At the r²SCAN (VASP) level, an interstitial lithium atom at a (0001) triple Shockley fault (3SSF) with (5,3) stacking in hexagonal SiC (P6₃mc, No. 186) (4H stacking, Zhdanov indices ordered towards the Si face, total charge +1 e) shows a net Bader charge on Li at the most stable site in or next to the fault of 0.8 e, a minimum Li–C separation for the most stable site at or adjacent to the fault of 1.887 Å, a Bader charge on Li in the bulk-like region far from the fault of 0.8 e and a shortest Li–C bond length far from the fault of 1.889 Å.

According to transition-state theory on ωB97M-V//r²SCAN+rVV10, the reaction O-H* + Hf(OiPr)4 → O-Hf(OiPr)3* + iPrOH (Hf(OiPr)4 = tetraisopropoxohafnium) at a full inhibitor layer of bis(dimethylamino)dimethylsilane (bound by SiMe2(NMe2)2 + H* → SiC4H12N* + C2H7N; 2.1 per nm²) on non-crystalline SiO₂ with 4.1 surface OH groups per square nanometer (1.45 nm² slab cell, gas phase at 10 Pa) (remark: not checked against measurements; one patch of a glass that a learned potential made; the separated products may be too high; the slab has a lower form; with estimated vibrations) has an activation energy from the local Arrhenius slope for gaseous product desorption at 250 °C of 0.67 eV and a decadic logarithm of the rate constant for release of the gaseous product from the surface in s⁻¹ at 250 °C of 11.1.

At the r²SCAN on r²SCAN+rVV10 geometries level, a surface N atom (bonded to 3 Ga, and to In of the adsorbate; level with the adsorbate-free surface's top heavy atom) beside reacted InMe3 (split into CH3In (on Ga and N), CH3 (on N) and CH3 (on Ga)) on bare GaN(10-10) (coverage 1.01 per nm²) (remark: other products may be lower) shows an initial-state Bader charge of N (no core hole) of -1.57 e and a QTAIM charge of N in the presence of the core hole, including the hole's charge of -1.33 e.

According to harmonic transition-state theory on RPBE//rev-vdW-DF2, the reaction Ir(MeCp)(cod)* → Ir(cyclo[C(CH2)CHCHCHCH])(cod)* + H* on Ir(111) precovered with 1.2 (MeCp) per nm² (1.61 nm² cell, cod: 1,5-cyclooctadiene) (remark: any barrier to entering the layer is left out; may be too fast, as any rise to the separated fragments isn't counted) has a log₁₀ of the reaction probability per gas-surface collision at 300 °C, without blocking by the layer of -18.7.

At the HSE06 ΔSCF level, a Si atom (bonded to 4 O at 1.62 to 1.64 Å; 5.5 Å into the amorphous SiO2 from the interface) in a stack of SiO₂/Si₃N₄ interface model 2 (remark: atoms' shifts narrowly missed their lab check; one small model of the interface; the frozen core made Si's shifts 12% too large in test molecules; includes this model's interface dipole) shows a core-level shift (CLS) of Si 2p from its mean binding energy at interior sites of the amorphous Si₃N₄ of 2.12 eV.

At the r²SCAN+rVV10 level, (cyclopentadienyl)tris(dimethylamido)hafnium adsorbed on a full inhibitor layer of ethanethiol (bound by EtSH → C2H5S* + ½ H2; 6.3 per nm²) on clean Ru(0001) (1.57 nm² supercell) (remark: not checked against measurements) shows a ΔE_ads for the molecularly adsorbed state (negative = stable) of -0.73 eV.

At the ωB97M-V//r²SCAN+rVV10 level, the reaction Zr* + F* + Zn(C2H5)2(g) → Zr(C2H5)* + ZnF(C2H5)(g) at a top Zr atom (originally bonded to 6 F) on β-ZrF₄(100) surface (1.54 nm² surface cell) (remark: not checked against measurements) shows a reaction energy of ligand uptake of 0.83 eV.

At the CCSD(T)//ωB97X-D3(BJ) level, dissociative electron ionisation of an isolated GeHF₂Cl molecule into GeF₂Cl⁺, atomic hydrogen and 2 outgoing electrons (remark: not checked against measurements) shows a reaction threshold energy from thermochemistry at 0 K of 12.94 eV.

At the PBE0-D3(BJ) level, the gas-phase reaction Pt(MeCp)(CH3)3 → Pt(CH3)2 + cyclo[C(CH3)CHCH(CH3)CHCH] (remark: not checked against measurements) shows a ΔH_298K of reaction of 142.6 kJ mol⁻¹ and a ΔS at 298 K and 1 bar of 184 J/(mol K).

According to DFT-r2SCAN, Ge on Y's site next to a vacancy of Y in cubic Y2O3 (Ia-3) (in the lowest form on its migration path) (remark: a rival form or path lies close; not checked against measurements) has a relaxation volume in charge state -2 with the Fermi level at the valence band maximum of -4.1 Å³ and a V_rel (q = -2, E_F = CBM) of -12.8 Å³.

At the B3LYP-D4/C-PCM with no outer waters level, aqueous [MoO(H2O)5]²⁺ (distorted octahedral, singlet) shows a Mo–O_oxo distance of 1.669 Å, a shortest bond distance between molybdenum and an aqua ligand of 2.109 Å and a maximum Mo–O(water) bond length of 2.362 Å.

At the DFT-r2SCAN level, cubic InP (F-43m, No. 216) (constant hydrostatic P = 8 GPa, tension ∥ [100], other σ_ij relaxed, σ and ε referenced to the state under P alone) (remark: past the first instability in r2SCAN) shows a d(In–P) of the most stretched bond at tensile strain ε = 33.8% of 2.633 Å and a d(In–P) of the most stretched bond at tensile strain ε = 35% of 2.636 Å.

At the r²SCAN+rVV10 level, wurtzite AlN with In on 8.33% of the cation sites ((0001) film at +1% biaxial strain, one quasi-random Al44In4N48 cell, lowest unconstrained path found for polarization reversal in 48 formula units) (remark: not checked against measurements) shows an activation barrier for ferroelectric switching of 89.3 meV per formula unit.

At the r²SCAN+rVV10 level, adsorption structure of HBr on bare, non-hydroxylated β-Si₃N₄(0001) (adsorbed as the whole molecule, 0.67 per square nanometre) (remark: the surface is metastable, as it has a lower form; at best metastable, as a reacted form is lower in r2SCAN+rVV10) shows a surface preparation energy (distortion to the adsorption geometry) of 0.16 eV, an energy cost of distorting the adsorbate from its free geometry to its adsorbed geometry of 0.01 eV, an interaction energy between the deformed adsorbate and the deformed surface of -1.04 eV, a non-local van der Waals contribution to the adsorption energy of -0.18 eV, a ΔZPE_ads of 0.07 eV and a highest harmonic wavenumber of the adsorbate of 2457 cm⁻¹.

At the scalar-relativistic r²SCAN level, the Sc + Bi system (two neutral atoms in free space) (most stable electronic state found) shows an E(HOMO) at a distance of 0.7 Å of -3.35 eV, an E(HOMO) at a distance of 0.8 Å of -3.55 eV, an E(HOMO) at a distance of 0.9 Å of -4.59 eV, an E(HOMO) at a distance of 1 Å of -4.63 eV, an E(HOMO) at a distance of 1.1 Å of -4.51 eV and an E(HOMO) at a distance of 1.2 Å of -3.63 eV.

According to ωB97M-V//ωB97X-D3(BJ), the gas-phase ion-pair formation e⁻ + SiCl2(OiPr) → SiCl(OiPr)⁺ + Cl⁻ + e⁻ (remark: not checked against measurements) has a reaction threshold energy from thermochemistry at 0 K of 7.90 eV.

According to DFT-r2SCAN, an O atom (bonded to 3 In and 1 Zn; 3.55 Å from the defect) at interstitial H (charge -1; as H on metal; nearest metals In at 1.8 Å, In at 1.9 Å, Ga at 3.1 Å, Ga at 3.2 Å and Zn at 3.4 Å) in amorphous InGaZnO₄ (a-InGaZnO₄) (remark: not checked against measurements; a learned potential made the glass; usually not the lowest form at this charge; includes a lasting rearrangement of the glass; without the cell's charged background, about 0.2 eV higher per unit of positive charge; with the core hole its sign may differ) has an initial-state O 1s core-level binding energy shift relative to the O average in the defect-free film of -0.34 eV and an O 1s binding energy shift in the initial-state approximation, relative to the same atom without the defect of -0.04 eV.

At the RPBE//rev-vdW-DF2 level, *CH₃C(CH)O → *CH₃CCH + *O on the Al/Rh-terminated RhAl(110) facet shows an intrinsic activation energy of the surface step, from the adsorbed reactant of 0.96 eV.

According to DFT-HSE06, N on O's site in B-Ta2O5 (C2/c) (on the 8f site with 2 Ta neighbours at a mean 1.92 Å) (remark: this charge state isn't settled) has a N–O nearest-neighbour bond length for charge +5 of 1.21 Å, a displacement of N from the lattice site in charge state +5 of 1.82 Å, a N–O nearest-neighbour bond length for charge +2 of 1.34 Å, a displacement of N from the lattice site in charge state +2 of 0.79 Å, a N–Ta nearest-neighbour bond length for charge -1 of 1.81 Å and a displacement of N from the lattice site in charge state -1 of 0.09 Å.

At the ωB97X-D3(BJ) level, gaseous AlF3(C2H4)⁺ (doublet, in loosely held pieces, cation of: (ethylene)trifluoroaluminium) shows an E_ZPE of 1.620 eV.

At the r²SCAN+rVV10 level, Hf₀.₅Zr₀.₅O₂ in the tetragonal P42/nmc phase with 6.25% aluminum and 6.25% tantalum substitution on the cation sublattice (lattice-matched to the polar phase's (001) plane under +2% biaxial strain, own minimum-energy orientation, cation disorder from a single Hf₁₄Zr₁₄Al₂Ta₂O₆₄ SQS) (remark: not checked against measurements; the tetragonal cell is distorted, and is tetragonal only on average) shows a pseudocubic short-axis length of 5.013 Å, an intermediate pseudocubic lattice parameter of 5.098 Å and a long-axis lattice parameter of the pseudocubic cell of 5.357 Å.

According to B2GP-PLYP-D3(BJ)//ωB97X-D3(BJ), the reaction RuOF(g) + e⁻ → RuO⁻(g) + F(g) (remark: not checked against measurements; a ground state's spin is unsure; spin-contaminated) has a reaction threshold energy from thermochemistry at 0 K of 3.49 eV.

According to RPBE on rescaled rev-vdW-DF2 geometries, Cl in place of one Ti atom 4.6 Å below the Si/Ti-terminated C54-TiSi2(131) surface (axes a < b < c, Cl relaxes off the site) (remark: the same calculation in rev-vdW-DF2 missed its lab check on pure metals; a host atom moved far off its site; metastable, as a structure with a displaced host atom lies lower) has an incorporation energy of Cl in place of Ti (Cl supplied by gaseous HCl minus ½ H₂, displaced atom going to crystalline Ti) of 5.54 eV.

At the DFT-HSE06 level, the As interstitial in normal spinel Al₂MgO₄ (remark: a lower state may be missing; the guest may have taken a host atom's site; the host's gap may be too narrow; this method missed its lab check) shows an E(3-/1-) - E_VBM of 5.52 eV and an E_CBM - E(3-/1-) of 1.66 eV.